## V2IrGaO8 (space group Cm, monoclinic)
r2SCAN+U results
net magnetic moment μ: 0.0 Bohr magnetons per atom

## IrZr (space group Pnma, orthorhombic), (001) face
GGA-PBEsol results
WF: 4.0 eV

## Ho5Si2B8 (space group P4/mbm, tetragonal)
r²SCAN results
volume: 14 A^3/atom

## Sc2Co2In (space group P4/mbm)
r²SCAN results
remark: the magnetic order is undecided
net magnetic moment μ: 0.4 Bohr magnetons per atom

## Ga6InNbSb8 (space group F-43m, cubic)
r2SCAN+rVV10 results
enthalpy of formation: -0.1 eV per atom

## GaAuCo4Fe6 (space group P4/mmm, tetragonal), (001) face, slab: large
r²SCAN results
H adsorption energy (r2SCAN): -0.28 eV
N adsorption energy (r2SCAN): -0.81 eV
r2SCAN-calculated ΔΔE_ads(H − N): 0.53 eV

## Bi2Ba4Te (space group I-42d, tetragonal)
HSE results
calculated smallest direct band-gap energy E_g,dir: 1.45 eV
calculated E_g^SOC: 0.95 eV

## NbTlK3O3F3 (space group R3c, rhombohedral)
r2SCAN+rVV10 results
volume: 18 A^3/atom

## BiW5Ti2Rb (space group P4/nmm, tetragonal)
r2SCAN+rVV10 results
enthalpy of formation: -0.1 eV per atom

## TaTi2O3 (space group P-62m, hexagonal), (11-22) face
r²SCAN results
γ_surf: 1.4 J/m^2

## Pb17K14O24 (space group P1, triclinic)
r²SCAN results
enthalpy of formation: -1.4 eV per atom

## TlNbTeO6 (space group Ima2)
r²SCAN results
elastic shear modulus: 74 GPa
Young's modulus E: 181 GPa